| Crystal | Space group | System | Method | Remark | Result |
|---|---|---|---|---|---|
| reaction Al(MeCp)(CH3)* → Al(CH3)* + (MeCp)* on Al/Sc-terminated Al3Sc(111) | - | - | harmonic transition-state theory on rev-vdW-DF2 | this method missed its lab check on barriers; the saddle has no imaginary mode on a rigid slab | log10 k_fwd (s⁻¹) at 200 °C 11.5; log10 k_fwd (s⁻¹) at 300 °C 11.7; log10 k_fwd (s⁻¹) at 400 °C 11.9; log10(k_rev/s⁻¹) at 300 °C, per site at unit coverages 4.0 |
| TiI3 adsorbed on Al-terminated Al3Ti(110) | - | - | optB88-vdW//rev-vdW-DF2 | the same calculation in rev-vdW-DF2 missed its lab check | adsorption energy (negative values indicate binding) -2.97 eV; E_form (ref. Ti(s), HI(g), H₂(g)) -5.60 eV |
| *NH₃ + *O → *NH₂ + *OH on Cu(111) | - | - | RPBE//rev-vdW-DF2 | a lower minimum lies just before the saddle | energy barrier measured from the isolated adsorbed reactants 0.55 eV |
| a-InGaZnO (In:Ga:Zn = 2:2:1) | - | O atom (neighbours Zn at 1.97 Å (which has 4 O), In at 2.10 Å (5 O), In at 2.15 Å (5 O), In at 2.55 Å (6 O); 3.25 Å from the defect) at interstitial H (charge -1; as H on metal; nearest metals Ga at 1.6 Å, In at 2.7 Å, Zn at 2.8 Å, In at 3.1 Å and Ga at 3.5 Å) | r²SCAN ΔSCF | not checked against measurements; a learned potential made the glass; usually not the lowest form at this charge; includes a lasting rearrangement of the glass; without the cell's charged background, about 0.2 eV higher per unit of positive charge | O 1s BE shift vs. mean O BE of the defect-free film 0.58 eV |
| a free-standing (011) film of 8 cation layers cut from polar orthorhombic (Pmn21) HfO2 | - | indexed on a 3.4 × 5.1 × 3.8 Å cell, bare, faces named by its polarization as cut | r²SCAN+rVV10 | not checked against measurements; the film left that phase as it relaxed, and what it became depends on the search; the phase may yet survive in DFT; a lower form may have been missed | ECoN in cation layer 7 (numbered from the positive face of the polarization) 6.7; ECoN in cation layer 8 (numbered from the positive face of the polarization) 5.8 |
| diffusion of the interstitial N along the Σ5 (310)[001] symmetric tilt grain boundary in CsCl-type IrAl | - | - | r2SCAN meta-GGA | not checked against measurements | defect segregation energy, E_seg, from the IrAl bulk to the boundary (negative for attraction) -2.97 eV |
| RP-phase Ca₃Hf₂O₇ | - | (001) film at +2% biaxial strain, space group Cmc21, the ideal Ruddlesden-Popper cell's axes a ≤ b, single domain at 0 K and fixed strain | DFT (PBEsol) | not checked against measurements | average static dielectric constant 26.0; static relative permittivity along the film normal 18.9; static dielectric constant along a 29.5; static κ along the b axis 29.5; total (ionic + electronic) dielectric constant in the c direction 18.9 |
| gaseous ZnH | - | name: zinc monohydride | PBE0-D3(BJ)//ωB97X-D3(BJ) | not checked against measurements | vertical ionization potential 7.96 eV; adiabatic ionisation energy 7.93 eV; electron affinity (vertical) 0.65 eV; electron affinity E(optimized neutral) − E(optimized anion) 0.76 eV; anion vertical electron detachment energy (VEDE) 0.85 eV |
| the reaction CH3C(CH)CH2* + O* → CH3C(CH)CH* + OH* on W(110) | - | - | optB88-vdW//rev-vdW-DF2 | the same calculation in rev-vdW-DF2 missed its lab check | energy barrier measured from the isolated adsorbed reactants 1.31 eV |
| polar o-ZrO₂ with 6.25% of the cations replaced by Gd and 1.56% of the O sites left vacant as compensation | - | (001)-oriented film at +3% biaxial strain, single Zr₃₀Gd₂O₆₃ special quasirandom structure | r²SCAN+rVV10 | - | average Bader charge per Gd atom 2.22 e; average Bader charge per Zr atom 2.69 e; average Bader charge per O atom -1.35 e |
| the reaction C2H5* → C2H4* + H* on Mo(321) | - | - | harmonic transition-state theory on r²SCAN+rVV10//rev-vdW-DF2 | the same calculation in rev-vdW-DF2 missed its lab check on barriers | log10 k_fwd (s⁻¹) at 200 °C 11.9; log10 k_fwd (s⁻¹) at 300 °C 12.1; log10 k_fwd (s⁻¹) at 400 °C 12.3; log10(k_rev/s⁻¹) at 300 °C, per site at unit coverages 7.2 |
| Lu₂Ni₁₂P₇ | P-6, hexagonal | DFT-r2SCAN optimised crystal structure | r²SCAN + Boltzmann transport with a constant mean free path | this method missed its lab check; a component's sign depends on the scattering that is assumed; the bands' parts of the mean Hall coefficient nearly cancel, so unequal scattering could change even its sign; so anisotropic that a polycrystal's value can lie far from the mean | 295 K ordinary Hall coeff. (low field, B along a, − for electrons, + for holes) -0.508 ×10⁻¹⁰ m³/C; ordinary part of the weak-field Hall coefficient at 295 K for H//c (RH < 0 if electron-like) 10.1 ×10⁻¹⁰ m³/C; direction-averaged ordinary low-field Hall coefficient RH at 295 K (negative for electrons) 3.04 ×10⁻¹⁰ m³/C |
| 8-formula-unit anatase TiO₂ cell containing 1 Ba_Ti and 1 oxygen vacancy (V_O) | - | space group Cm, lowest-energy configuration sampled, fully relaxed at zero pressure | r²SCAN+rVV10 | not checked against measurements; the anatase cell is probably only metastable; the anatase cell is partly reconstructed; functionals give different space groups | calculated band-gap energy 2.47 eV |
| free-standing monolayer 1T-SnS2 | - | - | r²SCAN+rVV10 | - | calculated E_gap 1.95 eV |
| α-cristobalite SiO₂(101) with 4.9 single Si-OH groups per nm² | - | reaction O-H* + Si(nPr)Cl3 → O-SiCl3* + C3H8 (first ligand exchange), 1.63 nm² supercell | transition-state theory on ωB97M-V//r²SCAN+rVV10 with a CCSD(T) cluster correction | r2SCAN+rVV10 missed its lab check on barriers | log10 of the rate constant in s⁻¹ from the adsorbed state at 300 °C -6.7; log10 of the rate constant in s⁻¹ from the adsorbed state at 400 °C -4.0 |
| gaseous SiHCl | - | name: chlorosilylene | B2GP-PLYP-D3(BJ)//ωB97X-D3(BJ) | not checked against measurements | electron affinity (vertical) 0.93 eV; anion vertical electron detachment energy (VEDE) 1.25 eV |
| gas-phase electron-impact dissociative ionization e + HfCl(NH₂)₃ → HfCl(NH₂)₂⁺ + NH₂ + 2e | - | - | r²SCAN-D4//ωB97X-D3(BJ) | not checked against measurements | thermochemical onset at 0 K 10.89 eV |
| amorphous MoO₃ with an OH density of 4.1 nm⁻², as a model of native Mo oxide | - | reaction O-H* + MoO2Cl2 → O-MoO2Cl* + HCl at a full inhibitor layer of (dimethylamino)trimethylsilane (bound by SiMe3(NMe2) + H* → SiC3H9* + C2H7N; 2.7 per nm²), less one molecule per cell,, surface cell area 1.46 nm² | HSE06-D3(BJ)//r²SCAN+rVV10 | not checked against measurements; from a constrained structure, not a true saddle; one patch of a glass that a learned potential made | ΔE‡ relative to the separated reactants -0.26 eV; surface reaction barrier starting from the adsorbed state 0.74 eV; shift of the transition-state energy by the inhibitor, inhibited less uninhibited surface, each at its best site -0.52 eV |
| oxygen vacancy (V_O) in amorphous indium gallium zinc oxide with In:Ga:Zn = 2:3:1 | - | - | HSE06 (relaxed in HSE06) | a learned potential made the glass; not checked against measurements; the RPA puts such levels lower in energy; some of its traps are shallow in r2SCAN, and may ionise in a larger cell | site-to-site standard deviation of the +2/0 thermodynamic transition level 0.40 eV; transition energy E(+2/0), standard deviation over sites, after any downhill jump in each charge state 0.33 eV; σ_sites of the +2/0 transition level, both charges at a single site 0.36 eV |
| hydrogen adatom defect on an unsupported buckled honeycomb arsenic monolayer | - | - | HSE06 hybrid DFT | such sites, shapes and spins missed their lab check | perpendicular height of the H atom above the sheet's outermost atomic plane for q = 0 1.28 Å; q_Bader(H), charge state 0 -0.25 e; overall spin moment when the charge is -1 0.0 Bohr magnetons; dNN(H–As), q = -1 1.56 Å; perpendicular height of the H atom above the sheet's outermost atomic plane for q = -1 1.21 Å; q_Bader(H), charge state -1 -0.29 e |
| gaseous Bi(NH2)3 | - | name: triamidobismuth | binary-encounter-Bethe (BEB) theory on Hartree-Fock orbitals with an ωB97M-V threshold | not checked against measurements | Maxwell-averaged electron ionisation rate coefficient ⟨σv⟩ at Te = 2 eV 4.8e-16 m³/s; Maxwell-averaged electron ionisation rate coefficient ⟨σv⟩ at Te = 3 eV 3.3e-15 m³/s; Maxwell-averaged electron ionisation rate coefficient ⟨σv⟩ at Te = 5 eV 1.9e-14 m³/s; Maxwell-averaged electron ionisation rate coefficient ⟨σv⟩ at Te = 10 eV 9.1e-14 m³/s |
| the reaction CH2NH* → CH2N* + H* on Al-terminated RuAl(100) | - | - | harmonic transition-state theory on optB88-vdW//rev-vdW-DF2 | the same calculation in rev-vdW-DF2 missed its lab check on barriers | log10 k_fwd (s⁻¹) at 200 °C -3.4; log10 k_fwd (s⁻¹) at 300 °C -0.4; log10 k_fwd (s⁻¹) at 400 °C 1.6; log10(k_rev/s⁻¹) at 300 °C, per site at unit coverages -0.4; log10 of the reactive sticking probability at 300 °C -2.5 |
| gaseous SiFClI⁺ | - | singlet, cation of: chlorofluoroiodosilyl radical | ωB97X-D3(BJ) | - | ZPE 0.172 eV |
| amorphous In-Ga-Zn oxide (In:Ga:Zn = 1:3:2) | - | Zn atom (bonded to 5 O; 3.23 Å from the defect) at interstitial H (charge -1; as H on metal; nearest metals Zn at 1.7 Å, In at 1.8 Å, Ga at 2.8 Å, In at 3.2 Å and Zn at 3.2 Å) | LAK on r²SCAN geometries | such values missed their lab check; a learned potential made the glass; the structure isn't a minimum in HSE06; usually not the lowest form at this charge | electric quadrupole interaction constant C_Q(⁶⁷Zn) -16.4 MHz |
| reaction 3 MoBr4(g) + 7/2 SiH2I2(g) → Mo3Si(s) + 5/2 SiBr2(g) + 7 HBr(g) + 7 I(g) | - | - | ωB97M(2) with measured sublimation enthalpies and rev-vdW-DF2's formation energy of the solid | the same calculation in ωB97M-V missed its lab check | change in enthalpy on reaction, ΔH, at 298 K 11.30 eV |
| glassy InGaZnO₄ | - | O atom (bonded to 3 In and 1 Ga; 3.25 Å from the defect) at an O vacancy holding one H (charge -1; as H on metal; the missing O was bonded to 1 In, 2 Ga and 1 Zn; nearest metals Zn at 1.8 Å, Ga at 2.2 Å, Ga at 2.4 Å, In at 2.5 Å and Ga at 2.9 Å) | r2SCAN meta-GGA | not checked against measurements; a learned potential made the glass; it may ionize in a larger cell; metals trap two of the electrons, and in HSE06 such forms are almost never as stable as charge +1; includes a lasting rearrangement of the glass; without the cell's charged background, about 0.2 eV higher per unit of positive charge; with the core hole its sign may differ | initial-state O 1s core-level binding energy shift relative to the O average in the defect-free film -0.14 eV; initial-state O 1s core-level binding energy shift relative to the same atom in the defect-free structure 0.03 eV |
| Si on Ru's site in a stack of amorphous HfO2 between Ru(0001) electrodes | - | in the electrode's outer plane at interface 1, at a site bonded to 1 Hf + 9 Ru, 10.5×10¹³ per cm² | HSE06 hybrid DFT | one site in one model; run without spin | Q_Bader(Si) 0.15 e |
| zinc-blende BP | F-43m, cubic | Ta_B defect | r2SCAN meta-GGA | the spin is unsure | number of unpaired spins in charge state +2 0.0; number of unpaired spins in charge state +1 1; number of unpaired spins in charge state 0 2; m_loc(Ta), q = +1, PAW-sphere projection 0.43 Bohr magnetons; m_loc(Ta), q = 0, PAW-sphere projection 1.03 Bohr magnetons |
| gas-phase dissociation W(OMe)4⁺ → W(OMe)3 + OCH3⁺ (rearranged) | - | - | ωB97M-V//ωB97X-D3(BJ) | not checked against measurements | ΔE_diss(0 K) 5.09 eV |
| wurtzite Ga0.75Sc0.25N with compensating vacancies on 4.17% of the cation sites and compensating vacancies on 4.17% of the N sites | - | stress-free, one quasi-random Ga34Sc12N46 cell | r²SCAN+rVV10 | - | lattice parameter a 3.241 Å; unit-cell parameter c 5.216 Å |
| the gas-phase dissociative electron attachment e⁻ + InMe(NEtMe) → InMe⁻ + NEtMe | - | - | CCSD(T)//ωB97X-D3(BJ) | not checked against measurements | thermochemical onset at 0 K 0.94 eV |
| 1T-HfS2 | P-3m1 | interstitial C | DD-RSH-CAM | - | minimum C–S interatomic distance in charge state +4 1.70 Å; minimum C–S interatomic distance in charge state +3 1.73 Å; minimum C–S interatomic distance in charge state +1 1.57 Å; minimum C–S interatomic distance in charge state 0 1.61 Å; minimum C–S interatomic distance in charge state -1 1.66 Å; minimum C–S interatomic distance in charge state -2 1.69 Å |